Relaxed structures from a DFT study of interstitial F at the coincidence interface of NiAl(110) with two sheets of graphene

They can include metastable forms and reference structures, such as a clean host or a free molecule. Learned potentials proposed many of the starting structures, and made any amorphous part.

A periodic cell (Al54C80FNi54), relaxed in r2SCAN+rVV10 with the first 58 atoms held:
189
Lattice="8.5725 0 0 0 12.1234 0 -4.1205 0 20.717" pbc="T T T"
C -2.242 1.199 15.523
C -0.816 1.199 15.523
C 2.044 1.199 15.521
C 3.47 1.199 15.521
C -2.959 2.412 15.52
C -0.099 2.412 15.523
C 1.327 2.412 15.523
C 4.187 2.412 15.52
C -2.242 3.624 15.518
C -0.817 3.624 15.521
C 2.045 3.624 15.52
C 3.47 3.624 15.517
C -2.959 4.836 15.518
C -0.098 4.836 15.52
C 1.327 4.836 15.518
C 4.188 4.836 15.517
C -2.242 6.049 15.521
C -0.816 6.049 15.519
C 2.044 6.049 15.517
C 3.47 6.049 15.518
C -2.959 7.262 15.518
C -0.098 7.261 15.52
C 1.327 7.261 15.518
C 4.188 7.262 15.517
C -2.242 8.473 15.518
C -0.817 8.473 15.521
C 2.045 8.473 15.52
C 3.47 8.473 15.517
C -2.959 9.685 15.52
C -0.099 9.686 15.523
C 1.327 9.686 15.523
C 4.187 9.686 15.52
C -2.242 10.898 15.523
C -0.816 10.898 15.523
C 2.044 10.899 15.521
C 3.47 10.899 15.521
C -2.96 12.11 15.522
C -0.098 12.11 15.523
C 1.327 12.11 15.521
C 4.188 12.11 15.52
Al -2.02 2.006 19.077
Al 0.838 2.009 19.075
Al 3.696 2.007 19.075
Al -2.019 6.049 19.073
Al 0.839 6.049 19.079
Al 3.695 6.049 19.073
Al -2.02 10.091 19.077
Al 0.838 10.088 19.075
Al 3.696 10.09 19.075
Ni -3.449 4.03 19.255
Ni -0.593 4.028 19.253
Ni 2.267 4.027 19.254
Ni -3.449 8.068 19.255
Ni -0.593 8.07 19.253
Ni 2.267 8.07 19.254
Ni -3.45 12.11 19.255
Ni -0.588 12.11 19.254
Ni 2.263 12.11 19.255
Al 2.1 4.03 0.449
Al 4.956 4.029 0.449
Al 7.817 4.029 0.449
Al 2.101 8.072 0.445
Al 4.959 8.07 0.446
Al 7.814 8.071 0.446
Al 2.101 12.113 0.446
Al 4.958 12.114 0.449
Al 7.815 12.113 0.447
Ni 0.673 2.009 0.471
Ni 3.528 2.01 0.471
Ni 6.387 2.011 0.471
Ni 6.388 6.048 0.467
Ni 0.672 6.052 0.47
Ni 3.528 6.051 0.47
Ni 0.671 10.092 0.468
Ni 3.531 10.093 0.468
Ni 6.387 10.091 0.469
Al 2.099 2.01 2.482
Al 4.954 2.011 2.478
Al 7.822 2.011 2.478
Ni 0.677 4.032 2.468
Ni 3.524 4.031 2.467
Ni 6.388 4.028 2.46
Al 4.956 6.05 2.474
Al 2.101 6.052 2.478
Al 7.817 6.05 2.475
Ni 0.673 8.072 2.452
Ni 3.529 8.074 2.453
Ni 6.386 8.07 2.46
Al 2.101 10.092 2.474
Al 4.961 10.094 2.474
Al 7.814 10.093 2.474
Ni 0.674 12.109 2.459
Ni 3.526 12.111 2.459
Ni 6.389 12.118 2.458
Ni 0.68 2.013 4.515
Ni 3.519 2.01 4.51
Ni 6.394 2.018 4.49
Al -0.746 4.034 4.494
Al 2.1 4.032 4.509
Al 4.947 4.032 4.487
Ni 0.678 6.052 4.503
Ni 3.524 6.051 4.503
Ni 6.385 6.052 4.488
Al -0.758 8.074 4.48
Al 2.101 8.077 4.482
Al 4.958 8.075 4.481
Ni 0.67 10.087 4.492
Ni 3.531 10.09 4.494
Ni 6.388 10.097 4.505
Al -0.754 12.117 4.485
Al 2.099 12.113 4.494
Al 4.96 12.117 4.479
Ni 0.667 0.007 6.505
Ni 3.539 0 6.491
Al -0.769 2.019 6.512
Al 2.101 2.019 6.544
Al 4.981 2.014 6.49
Ni 6.378 4.047 6.47
Al -0.768 6.065 6.493
Al 2.102 6.084 6.512
Al 4.964 6.064 6.495
Ni 0.663 8.083 6.489
Ni 3.538 8.085 6.492
Ni 6.387 8.091 6.494
Al -0.752 10.105 6.511
Al 2.1 10.099 6.505
Al 4.956 10.104 6.511
Ni 6.386 12.114 6.49
Ni 0.684 4.039 6.557
Ni 3.519 4.03 6.55
Ni 0.577 1.963 8.43
Ni 3.659 1.973 8.391
Ni 6.382 2.03 8.436
Ni 0.625 6.094 8.406
Ni 3.575 6.103 8.415
Ni 6.381 6.104 8.414
Ni 0.674 10.1 8.424
Ni 3.528 10.096 8.423
Ni 6.39 10.102 8.424
Al -0.815 4.077 8.576
Al 4.994 4.073 8.602
Al 2.116 4.209 8.603
Al -0.76 8.104 8.619
Al 2.098 8.081 8.604
Al 4.964 8.108 8.621
Al -0.775 12.107 8.621
Al 2.111 12.085 8.562
Al 4.977 12.1 8.625
F 1.92 3.04 9.855
C 4.831 1.195 12.249
C -1.598 4.832 12.23
C 5.549 4.832 12.23
C -0.88 6.043 12.205
C 0.545 6.042 12.208
C 3.406 6.042 12.208
C 4.83 6.043 12.204
C -1.598 7.255 12.175
C 1.263 7.255 12.179
C 2.688 7.255 12.179
C 5.549 7.255 12.176
C -0.88 8.468 12.162
C 0.545 8.468 12.163
C 3.406 8.468 12.164
C 4.831 8.469 12.162
C -1.599 9.682 12.166
C 1.264 9.681 12.167
C 2.688 9.681 12.168
C 5.55 9.682 12.167
C -0.88 10.893 12.187
C 0.545 10.893 12.187
C 3.406 10.893 12.188
C 4.831 10.893 12.186
C -1.598 12.106 12.213
C 1.263 12.106 12.229
C 2.688 12.106 12.227
C 5.549 12.106 12.212
C -0.88 1.195 12.252
C 0.545 1.196 12.274
C 3.406 1.196 12.271
C -1.599 2.406 12.261
C 1.263 2.406 12.327
C 2.688 2.406 12.323
C 5.55 2.406 12.261
C -0.879 3.619 12.264
C 0.545 3.618 12.297
C 3.406 3.618 12.293
C 4.83 3.619 12.261
C 1.263 4.83 12.258
C 2.688 4.83 12.256

A periodic cell (Al54C80FNi54), relaxed in r2SCAN+rVV10 with the first 58 atoms held:
189
Lattice="8.5725 0 0 0 12.1234 0 -4.1205 0 20.717" pbc="T T T"
C -2.242 1.199 15.523
C -0.816 1.199 15.523
C 2.044 1.199 15.521
C 3.47 1.199 15.521
C -2.959 2.412 15.52
C -0.099 2.412 15.523
C 1.327 2.412 15.523
C 4.187 2.412 15.52
C -2.242 3.624 15.518
C -0.817 3.624 15.521
C 2.045 3.624 15.52
C 3.47 3.624 15.517
C -2.959 4.836 15.518
C -0.098 4.836 15.52
C 1.327 4.836 15.518
C 4.188 4.836 15.517
C -2.242 6.049 15.521
C -0.816 6.049 15.519
C 2.044 6.049 15.517
C 3.47 6.049 15.518
C -2.959 7.262 15.518
C -0.098 7.261 15.52
C 1.327 7.261 15.518
C 4.188 7.262 15.517
C -2.242 8.473 15.518
C -0.817 8.473 15.521
C 2.045 8.473 15.52
C 3.47 8.473 15.517
C -2.959 9.685 15.52
C -0.099 9.686 15.523
C 1.327 9.686 15.523
C 4.187 9.686 15.52
C -2.242 10.898 15.523
C -0.816 10.898 15.523
C 2.044 10.899 15.521
C 3.47 10.899 15.521
C -2.96 12.11 15.522
C -0.098 12.11 15.523
C 1.327 12.11 15.521
C 4.188 12.11 15.52
Al -2.02 2.006 19.077
Al 0.838 2.009 19.075
Al 3.696 2.007 19.075
Al -2.019 6.049 19.073
Al 0.839 6.049 19.079
Al 3.695 6.049 19.073
Al -2.02 10.091 19.077
Al 0.838 10.088 19.075
Al 3.696 10.09 19.075
Ni -3.449 4.03 19.255
Ni -0.593 4.028 19.253
Ni 2.267 4.027 19.254
Ni -3.449 8.068 19.255
Ni -0.593 8.07 19.253
Ni 2.267 8.07 19.254
Ni -3.45 12.11 19.255
Ni -0.588 12.11 19.254
Ni 2.263 12.11 19.255
Al 2.102 4.029 0.448
Al 4.956 4.029 0.447
Al 7.813 4.029 0.449
Al 2.1 8.069 0.447
Al 4.957 8.069 0.446
Al 7.815 8.068 0.448
Al 2.098 12.111 0.446
Al 4.958 12.11 0.446
Al 7.815 12.111 0.447
Ni 0.671 2.01 0.467
Ni 3.529 2.006 0.471
Ni 6.385 2.008 0.47
Ni 0.672 6.048 0.469
Ni 3.529 6.049 0.469
Ni 6.385 6.049 0.47
Ni 0.671 10.089 0.47
Ni 3.528 10.09 0.468
Ni 6.386 10.089 0.469
Al 2.099 2.01 2.476
Al 4.957 2.008 2.478
Al 7.811 2.011 2.473
Ni 0.674 4.032 2.458
Ni 3.532 4.027 2.466
Ni 6.378 4.031 2.463
Al 2.107 6.05 2.475
Al 4.954 6.051 2.479
Al 7.811 6.05 2.475
Ni 0.675 8.066 2.457
Ni 3.53 8.076 2.459
Ni 6.381 8.072 2.459
Al 2.097 10.092 2.475
Al 4.956 10.092 2.475
Al 7.816 10.089 2.475
Ni 0.669 12.114 2.46
Ni 3.529 12.114 2.451
Ni 6.385 12.108 2.455
Ni 0.664 2.011 4.49
Ni 3.532 2.01 4.503
Ni 6.379 2.011 4.503
Al -0.771 4.032 4.478
Al 2.108 4.028 4.495
Al 4.953 4.031 4.506
Ni 0.682 6.046 4.484
Ni 3.533 6.049 4.515
Ni 6.372 6.055 4.504
Al -0.756 8.071 4.475
Al 2.102 8.07 4.488
Al 4.951 8.074 4.495
Ni 0.67 10.091 4.506
Ni 3.524 10.099 4.494
Ni 6.386 10.094 4.498
Al -0.76 12.112 4.483
Al 2.097 12.112 4.48
Al 4.956 12.109 4.483
Al -0.76 2.001 6.499
Al 2.083 2.001 6.494
Al 4.957 1.988 6.512
Ni 0.644 4.02 6.466
Ni 6.382 4.04 6.535
Al 2.087 6.045 6.516
Al 4.956 6.047 6.542
Al -0.732 6.055 6.472
Ni 0.665 8.077 6.489
Ni 3.521 8.054 6.516
Ni 6.397 8.071 6.484
Al -0.76 10.089 6.514
Al 2.103 10.085 6.513
Al 4.952 10.089 6.508
Ni 0.669 12.101 6.496
Ni 3.519 12.107 6.486
Ni 6.388 12.105 6.493
Ni 3.537 4.024 6.557
Ni 0.652 1.969 8.418
Ni 3.486 1.984 8.396
Ni 6.418 1.97 8.421
Ni 0.653 6.043 8.428
Ni 3.453 6.121 8.437
Ni 6.52 6.088 8.367
Ni 0.675 10.094 8.426
Ni 3.526 10.091 8.428
Ni 6.382 10.099 8.423
Al 4.989 3.898 8.604
Al -0.742 4.003 8.62
Al 2.022 3.991 8.551
Al -0.744 8.098 8.629
Al 2.077 8.084 8.617
Al 4.977 8.102 8.57
Al -0.759 12.086 8.618
Al 2.096 12.097 8.619
Al 4.948 12.112 8.607
F 4.481 4.953 9.882
C -1.52 0.012 12.176
C 1.341 0.012 12.17
C 2.766 0.012 12.172
C 5.627 0.012 12.178
C -0.802 1.225 12.197
C 0.623 1.225 12.191
C 3.485 1.225 12.203
C 4.908 1.225 12.208
C -1.521 2.436 12.234
C 1.342 2.437 12.221
C 2.766 2.437 12.234
C 5.627 2.437 12.25
C 0.623 3.648 12.243
C 0.622 6.073 12.245
C -1.52 7.285 12.234
C 1.341 7.285 12.224
C 2.766 7.285 12.238
C -0.802 8.497 12.195
C 0.623 8.498 12.193
C 3.484 8.498 12.206
C 4.909 8.498 12.206
C -1.521 9.71 12.176
C 1.341 9.71 12.174
C 2.765 9.71 12.176
C 5.627 9.71 12.178
C -0.802 10.922 12.167
C 0.622 10.922 12.165
C 3.484 10.922 12.167
C 4.909 10.922 12.169
C -0.802 3.648 12.253
C 3.485 3.648 12.286
C 4.91 3.648 12.304
C -1.522 4.861 12.282
C 1.342 4.861 12.258
C 2.766 4.861 12.286
C 5.628 4.861 12.322
C -0.802 6.073 12.257
C 3.485 6.074 12.291
C 4.909 6.074 12.309
C 5.627 7.284 12.25

A periodic cell (Al54C80FNi54), relaxed in r2SCAN+rVV10 with the first 58 atoms held:
189
Lattice="8.5725 0 0 0 12.1234 0 -4.1205 0 20.717" pbc="T T T"
C -2.242 1.199 15.523
C -0.816 1.199 15.523
C 2.044 1.199 15.521
C 3.47 1.199 15.521
C -2.959 2.412 15.52
C -0.099 2.412 15.523
C 1.327 2.412 15.523
C 4.187 2.412 15.52
C -2.242 3.624 15.518
C -0.817 3.624 15.521
C 2.045 3.624 15.52
C 3.47 3.624 15.517
C -2.959 4.836 15.518
C -0.098 4.836 15.52
C 1.327 4.836 15.518
C 4.188 4.836 15.517
C -2.242 6.049 15.521
C -0.816 6.049 15.519
C 2.044 6.049 15.517
C 3.47 6.049 15.518
C -2.959 7.262 15.518
C -0.098 7.261 15.52
C 1.327 7.261 15.518
C 4.188 7.262 15.517
C -2.242 8.473 15.518
C -0.817 8.473 15.521
C 2.045 8.473 15.52
C 3.47 8.473 15.517
C -2.959 9.685 15.52
C -0.099 9.686 15.523
C 1.327 9.686 15.523
C 4.187 9.686 15.52
C -2.242 10.898 15.523
C -0.816 10.898 15.523
C 2.044 10.899 15.521
C 3.47 10.899 15.521
C -2.96 12.11 15.522
C -0.098 12.11 15.523
C 1.327 12.11 15.521
C 4.188 12.11 15.52
Al -2.02 2.006 19.077
Al 0.838 2.009 19.075
Al 3.696 2.007 19.075
Al -2.019 6.049 19.073
Al 0.839 6.049 19.079
Al 3.695 6.049 19.073
Al -2.02 10.091 19.077
Al 0.838 10.088 19.075
Al 3.696 10.09 19.075
Ni -3.449 4.03 19.255
Ni -0.593 4.028 19.253
Ni 2.267 4.027 19.254
Ni -3.449 8.068 19.255
Ni -0.593 8.07 19.253
Ni 2.267 8.07 19.254
Ni -3.45 12.11 19.255
Ni -0.588 12.11 19.254
Ni 2.263 12.11 19.255
Al 2.099 4.025 0.449
Al 4.96 4.025 0.449
Al 7.816 4.025 0.448
Al 2.103 8.066 0.446
Al 4.957 8.066 0.446
Al 7.815 8.067 0.445
Al 2.101 12.108 0.446
Al 4.958 12.109 0.449
Al 7.815 12.108 0.446
Ni 0.671 2.005 0.47
Ni 3.529 2.006 0.47
Ni 6.389 2.005 0.47
Ni 0.672 6.048 0.471
Ni 3.529 6.044 0.467
Ni 6.388 6.046 0.47
Ni 0.673 10.088 0.467
Ni 3.53 10.088 0.469
Ni 6.386 10.088 0.468
Al 2.094 2 2.476
Al 4.963 2 2.477
Al 7.818 1.999 2.48
Ni 0.668 4.022 2.467
Ni 3.528 4.018 2.46
Ni 6.394 4.02 2.465
Al 2.101 6.04 2.476
Al 4.961 6.039 2.474
Al 7.816 6.042 2.478
Ni 0.672 8.061 2.451
Ni 3.531 8.06 2.461
Ni 6.388 8.065 2.454
Al 2.103 10.082 2.474
Al 4.957 10.084 2.474
Al 7.816 10.081 2.474
Ni 0.671 12.098 2.458
Ni 3.527 12.107 2.456
Ni 6.392 12.101 2.459
Ni 0.666 1.995 4.514
Ni 3.521 2 4.485
Ni 6.399 1.99 4.506
Al -0.754 4.014 4.508
Al 2.091 4.017 4.495
Al 4.971 4.014 4.484
Ni 0.668 6.034 4.503
Ni 3.534 6.033 4.49
Ni 6.394 6.033 4.503
Al -0.756 8.059 4.482
Al 2.103 8.056 4.481
Al 4.961 8.056 4.482
Ni 0.675 10.069 4.492
Ni 3.53 10.077 4.504
Ni 6.386 10.073 4.495
Al -0.752 12.095 4.493
Al 2.099 12.098 4.485
Al 4.957 12.098 4.476
Al -0.755 1.993 6.542
Al 2.115 1.996 6.512
Al 4.933 1.989 6.48
Ni 3.547 4.024 6.469
Ni 6.397 4.003 6.545
Al 2.114 6.041 6.496
Al 4.958 6.04 6.498
Al -0.757 6.057 6.512
Ni 0.681 8.057 6.489
Ni 3.532 8.065 6.494
Ni 6.383 8.06 6.494
Al -0.752 10.075 6.506
Al 2.098 10.08 6.51
Al 4.961 10.078 6.511
Ni 0.681 12.108 6.509
Ni 3.533 12.088 6.488
Ni 6.376 12.097 6.487
Ni 0.661 4.016 6.557
Ni 0.765 1.927 8.431
Ni 6.252 1.949 8.376
Ni 3.54 1.999 8.432
Ni 0.711 6.06 8.404
Ni 3.545 6.074 8.418
Ni 6.353 6.073 8.419
Ni 0.677 10.073 8.425
Ni 3.525 10.075 8.423
Ni 6.388 10.064 8.422
Al 4.933 4.042 8.609
Al 2.168 4.052 8.564
Al -0.777 4.16 8.607
Al -0.749 8.056 8.61
Al 2.105 8.069 8.614
Al 4.955 8.079 8.621
Al -0.772 12.057 8.558
Al 2.123 12.08 8.622
Al 4.943 12.069 8.624
F -0.457 3.004 9.857
C -1.599 0.073 12.215
C 1.262 0.073 12.206
C 2.687 0.072 12.2
C 5.549 0.072 12.209
C 3.406 1.285 12.229
C 4.83 1.284 12.238
C 2.687 4.92 12.241
C -0.88 6.132 12.234
C 0.544 6.132 12.226
C 3.406 6.132 12.206
C 4.83 6.132 12.213
C -1.599 7.344 12.189
C 1.263 7.344 12.184
C 2.687 7.344 12.18
C 5.549 7.344 12.185
C -0.881 8.557 12.165
C 0.544 8.557 12.165
C 3.406 8.557 12.164
C 4.831 8.557 12.164
C -1.599 9.771 12.163
C 1.263 9.77 12.163
C 2.687 9.77 12.164
C 5.55 9.77 12.165
C -0.88 10.983 12.181
C 0.544 10.983 12.178
C 3.406 10.982 12.176
C 4.83 10.982 12.178
C -0.881 1.285 12.268
C 0.544 1.285 12.256
C -1.6 2.497 12.315
C 1.262 2.497 12.286
C 2.686 2.496 12.258
C 5.55 2.496 12.278
C -0.881 3.709 12.337
C 0.544 3.709 12.318
C 3.406 3.708 12.257
C 4.83 3.708 12.265
C -1.598 4.92 12.282
C 1.262 4.92 12.264
C 5.549 4.92 12.256

A periodic cell (Al54C80FNi54), relaxed in r2SCAN+rVV10 with the first 58 atoms held:
189
Lattice="8.5725 0 0 0 12.1234 0 -4.1205 0 20.717" pbc="T T T"
C -2.242 1.199 15.523
C -0.816 1.199 15.523
C 2.044 1.199 15.521
C 3.47 1.199 15.521
C -2.959 2.412 15.52
C -0.099 2.412 15.523
C 1.327 2.412 15.523
C 4.187 2.412 15.52
C -2.242 3.624 15.518
C -0.817 3.624 15.521
C 2.045 3.624 15.52
C 3.47 3.624 15.517
C -2.959 4.836 15.518
C -0.098 4.836 15.52
C 1.327 4.836 15.518
C 4.188 4.836 15.517
C -2.242 6.049 15.521
C -0.816 6.049 15.519
C 2.044 6.049 15.517
C 3.47 6.049 15.518
C -2.959 7.262 15.518
C -0.098 7.261 15.52
C 1.327 7.261 15.518
C 4.188 7.262 15.517
C -2.242 8.473 15.518
C -0.817 8.473 15.521
C 2.045 8.473 15.52
C 3.47 8.473 15.517
C -2.959 9.685 15.52
C -0.099 9.686 15.523
C 1.327 9.686 15.523
C 4.187 9.686 15.52
C -2.242 10.898 15.523
C -0.816 10.898 15.523
C 2.044 10.899 15.521
C 3.47 10.899 15.521
C -2.96 12.11 15.522
C -0.098 12.11 15.523
C 1.327 12.11 15.521
C 4.188 12.11 15.52
Al -2.02 2.006 19.077
Al 0.838 2.009 19.075
Al 3.696 2.007 19.075
Al -2.019 6.049 19.073
Al 0.839 6.049 19.079
Al 3.695 6.049 19.073
Al -2.02 10.091 19.077
Al 0.838 10.088 19.075
Al 3.696 10.09 19.075
Ni -3.449 4.03 19.255
Ni -0.593 4.028 19.253
Ni 2.267 4.027 19.254
Ni -3.449 8.068 19.255
Ni -0.593 8.07 19.253
Ni 2.267 8.07 19.254
Ni -3.45 12.11 19.255
Ni -0.588 12.11 19.254
Ni 2.263 12.11 19.255
Al 2.099 4.028 0.448
Al 4.956 4.029 0.448
Al 7.817 4.029 0.448
Al 2.1 8.07 0.447
Al 4.957 8.068 0.447
Al 7.815 8.069 0.447
Al 2.101 12.11 0.444
Al 4.958 12.111 0.448
Al 7.812 12.111 0.446
Ni 0.671 2.006 0.471
Ni 3.528 2.007 0.47
Ni 6.386 2.01 0.467
Ni 0.672 6.049 0.469
Ni 3.526 6.049 0.47
Ni 6.388 6.047 0.469
Ni 0.67 10.09 0.468
Ni 3.53 10.089 0.469
Ni 6.386 10.089 0.47
Al 2.1 2.008 2.478
Al 4.954 2.01 2.473
Al 7.814 2.01 2.476
Ni 0.675 4.027 2.466
Ni 3.521 4.03 2.464
Ni 6.388 4.032 2.458
Al 7.822 6.05 2.476
Al 2.096 6.051 2.48
Al 4.953 6.05 2.475
Ni 0.672 8.076 2.459
Ni 3.524 8.072 2.459
Ni 6.389 8.066 2.457
Al 2.099 10.092 2.475
Al 4.959 10.089 2.475
Al 7.812 10.092 2.475
Ni 0.671 12.113 2.451
Ni 3.527 12.108 2.455
Ni 6.384 12.113 2.461
Ni 0.674 2.01 4.503
Ni 3.522 2.011 4.503
Ni 6.38 2.011 4.49
Al -0.75 4.028 4.495
Al 2.096 4.031 4.507
Al 4.944 4.031 4.479
Ni 0.676 6.049 4.515
Ni 6.396 6.046 4.484
Ni 3.514 6.054 4.505
Al -0.755 8.07 4.488
Al 2.094 8.074 4.494
Al 4.959 8.07 4.475
Ni 0.667 10.099 4.494
Ni 3.529 10.094 4.497
Ni 6.385 10.09 4.506
Al -0.76 12.112 4.48
Al 2.098 12.109 4.482
Al 4.955 12.112 4.483
Al -0.774 2.001 6.494
Al 2.1 1.986 6.512
Al 4.956 2.001 6.498
Ni 3.523 4.04 6.537
Ni 6.361 4.019 6.467
Al -0.771 6.045 6.515
Al 2.098 6.047 6.543
Al 4.983 6.054 6.474
Ni 0.664 8.054 6.514
Ni 3.539 8.07 6.485
Ni 6.381 8.076 6.489
Al -0.754 10.084 6.512
Al 2.094 10.089 6.508
Al 4.955 10.088 6.513
Ni 0.661 12.107 6.487
Ni 3.532 12.104 6.493
Ni 6.384 12.1 6.495
Ni 0.68 4.024 6.557
Ni 0.628 1.982 8.398
Ni 3.562 1.969 8.42
Ni 6.369 1.967 8.418
Ni 6.37 6.042 8.429
Ni 0.591 6.117 8.436
Ni 3.663 6.089 8.369
Ni 0.668 10.091 8.427
Ni 3.525 10.097 8.423
Ni 6.39 10.092 8.426
Al 2.129 3.892 8.604
Al -0.834 3.99 8.554
Al 4.975 4.002 8.617
Al -0.78 8.084 8.617
Al 2.118 8.102 8.569
Al 4.972 8.097 8.628
Al -0.761 12.095 8.619
Al 2.091 12.111 8.606
Al 4.957 12.085 8.618
F 1.659 4.962 9.88
C -2.184 1.206 12.19
C 0.678 1.205 12.202
C 2.102 1.205 12.207
C 4.964 1.205 12.195
C -1.465 2.417 12.22
C -0.04 2.418 12.234
C 2.821 2.418 12.247
C 4.245 2.417 12.232
C -2.184 3.629 12.243
C -2.185 6.054 12.246
C -1.466 7.265 12.225
C -0.04 7.265 12.241
C 4.245 7.265 12.235
C -2.184 8.478 12.195
C 0.678 8.478 12.208
C 2.102 8.478 12.208
C 4.963 8.478 12.195
C -1.465 9.691 12.175
C -0.041 9.69 12.178
C 2.821 9.691 12.178
C 4.245 9.691 12.177
C -2.184 10.903 12.165
C 0.678 10.903 12.167
C 2.102 10.903 12.17
C 4.964 10.903 12.167
C -1.466 12.116 12.17
C -0.041 12.116 12.173
C 2.82 12.116 12.177
C 4.245 12.116 12.175
C 0.678 3.629 12.284
C 2.103 3.629 12.301
C 4.964 3.629 12.25
C -1.464 4.841 12.258
C -0.04 4.842 12.287
C 2.822 4.841 12.32
C 4.244 4.842 12.281
C 0.678 6.054 12.293
C 2.103 6.054 12.31
C 4.964 6.054 12.256
C 2.82 7.264 12.251

A periodic cell (Al54C80FNi54), relaxed in r2SCAN+rVV10 with the first 58 atoms held:
189
Lattice="8.5725 0 0 0 12.1234 0 -4.1205 0 20.717" pbc="T T T"
C -2.242 1.199 15.523
C -0.816 1.199 15.523
C 2.044 1.199 15.521
C 3.47 1.199 15.521
C -2.959 2.412 15.52
C -0.099 2.412 15.523
C 1.327 2.412 15.523
C 4.187 2.412 15.52
C -2.242 3.624 15.518
C -0.817 3.624 15.521
C 2.045 3.624 15.52
C 3.47 3.624 15.517
C -2.959 4.836 15.518
C -0.098 4.836 15.52
C 1.327 4.836 15.518
C 4.188 4.836 15.517
C -2.242 6.049 15.521
C -0.816 6.049 15.519
C 2.044 6.049 15.517
C 3.47 6.049 15.518
C -2.959 7.262 15.518
C -0.098 7.261 15.52
C 1.327 7.261 15.518
C 4.188 7.262 15.517
C -2.242 8.473 15.518
C -0.817 8.473 15.521
C 2.045 8.473 15.52
C 3.47 8.473 15.517
C -2.959 9.685 15.52
C -0.099 9.686 15.523
C 1.327 9.686 15.523
C 4.187 9.686 15.52
C -2.242 10.898 15.523
C -0.816 10.898 15.523
C 2.044 10.899 15.521
C 3.47 10.899 15.521
C -2.96 12.11 15.522
C -0.098 12.11 15.523
C 1.327 12.11 15.521
C 4.188 12.11 15.52
Al -2.02 2.006 19.077
Al 0.838 2.009 19.075
Al 3.696 2.007 19.075
Al -2.019 6.049 19.073
Al 0.839 6.049 19.079
Al 3.695 6.049 19.073
Al -2.02 10.091 19.077
Al 0.838 10.088 19.075
Al 3.696 10.09 19.075
Ni -3.449 4.03 19.255
Ni -0.593 4.028 19.253
Ni 2.267 4.027 19.254
Ni -3.449 8.068 19.255
Ni -0.593 8.07 19.253
Ni 2.267 8.07 19.254
Ni -3.45 12.11 19.255
Ni -0.588 12.11 19.254
Ni 2.263 12.11 19.255
Al 2.1 4.026 0.447
Al 4.958 4.026 0.447
Al 7.816 4.026 0.447
Al 2.103 8.068 0.446
Al 4.957 8.068 0.446
Al 7.815 8.067 0.445
Al 2.099 12.109 0.448
Al 7.816 12.109 0.448
Ni 0.671 2.006 0.47
Ni 3.529 2.005 0.47
Ni 6.389 2.006 0.47
Ni 0.673 6.047 0.467
Ni 3.529 6.047 0.469
Ni 6.387 6.046 0.468
Ni 0.672 10.087 0.471
Ni 3.53 10.091 0.467
Ni 6.387 10.088 0.47
Al 4.96 12.11 0.451
Al 2.094 2.005 2.477
Al 4.963 2.005 2.477
Al 7.819 2.006 2.481
Ni 0.671 4.031 2.459
Ni 3.527 4.021 2.457
Ni 6.392 4.028 2.459
Al 2.103 6.047 2.475
Al 4.957 6.044 2.474
Al 7.817 6.047 2.474
Ni 0.672 8.068 2.451
Ni 3.532 8.069 2.46
Ni 6.388 8.063 2.454
Al 2.101 10.089 2.475
Al 4.962 10.089 2.474
Al 7.816 10.087 2.478
Ni 0.668 12.106 2.467
Ni 3.527 12.111 2.46
Ni 6.395 12.109 2.466
Ni 0.666 2.002 4.516
Ni 3.52 1.998 4.487
Ni 6.401 2.007 4.507
Al -0.752 4.026 4.494
Al 2.099 4.023 4.487
Al 4.957 4.023 4.476
Ni 3.53 6.043 4.505
Ni 6.387 6.048 4.495
Ni 0.676 6.052 4.493
Al -0.756 8.062 4.482
Al 2.103 8.065 4.48
Al 4.96 8.065 4.482
Ni 0.668 10.087 4.502
Ni 3.535 10.088 4.488
Ni 6.393 10.088 4.504
Al -0.753 12.107 4.508
Al 2.092 12.105 4.495
Al 4.971 12.108 4.483
Al -0.755 1.998 6.545
Al 2.114 1.997 6.515
Al 4.933 2.004 6.479
Ni 0.678 4.006 6.511
Ni 3.534 4.027 6.489
Ni 6.376 4.019 6.485
Al -0.754 6.04 6.505
Al 2.097 6.035 6.513
Al 4.961 6.038 6.511
Ni 3.532 8.05 6.493
Ni 0.681 8.057 6.487
Ni 6.382 8.055 6.493
Al -0.756 10.058 6.512
Al 2.116 10.074 6.492
Al 4.957 10.075 6.497
Ni 3.548 12.093 6.468
Ni 6.396 12.112 6.542
Ni 0.663 12.098 6.557
Ni 3.54 1.99 8.432
Ni 6.251 2.039 8.376
Ni 0.759 2.063 8.437
Ni 0.669 6.039 8.426
Ni 3.53 6.039 8.425
Ni 6.39 6.048 8.421
Ni 3.541 10.039 8.416
Ni 6.349 10.036 8.419
Ni 0.719 10.051 8.399
Al 2.122 4.035 8.619
Al 4.944 4.043 8.628
Al -0.775 4.051 8.565
Al 2.105 8.038 8.613
Al 4.955 8.034 8.621
Al -0.749 8.061 8.608
Al -0.782 11.947 8.602
Al 2.171 12.063 8.563
Al 4.936 12.071 8.61
F -0.41 0.939 9.868
C -0.854 3.645 12.241
C 0.571 3.645 12.238
C 3.432 3.645 12.216
C 4.857 3.645 12.218
C -1.572 4.858 12.192
C 1.289 4.857 12.188
C 2.714 4.857 12.184
C 5.576 4.858 12.189
C -0.853 6.07 12.166
C 0.57 6.07 12.161
C 3.433 6.07 12.161
C 4.857 6.07 12.165
C -1.572 7.283 12.157
C 1.289 7.283 12.153
C 2.714 7.283 12.153
C 5.575 7.282 12.158
C -0.854 8.496 12.169
C 0.571 8.496 12.168
C 3.432 8.496 12.166
C 4.857 8.496 12.167
C -1.573 9.71 12.204
C 1.289 9.71 12.197
C 2.713 9.709 12.192
C 5.576 9.709 12.2
C 0.57 10.921 12.248
C 3.432 10.92 12.224
C 4.857 10.92 12.231
C -1.572 0.01 12.316
C 1.288 0.01 12.289
C 2.713 0.009 12.258
C 5.576 0.009 12.277
C 0.571 1.222 12.339
C 3.433 1.222 12.266
C 4.857 1.222 12.275
C -1.572 2.432 12.298
C 1.289 2.432 12.284
C 2.714 2.433 12.256
C 5.576 2.433 12.268
C -0.854 10.921 12.26
C -0.854 1.222 12.357
